Calculated properties

HfOs [R-3m], neutral vacant hafnium site, 32-atom simulation cell, +2% equibiaxial strain parallel to (111) | DFT-PBE | mean outward relaxation of the nearest neighbours around the defect 0.045 Å | largest host-atom relaxation distance 0.089 Å
BiSb3Se6, substitutional tin on the antimony site (site 1 of 3) in a sheet, 1-in-6 replacement | DFT (r2SCAN) (remark: doubtful: the moment doesn't fit the electron count, so bands are partly filled on this k-mesh) | total spin moment per cell 0.778 μ_B | largest on-site spin moment 0.144 μ_B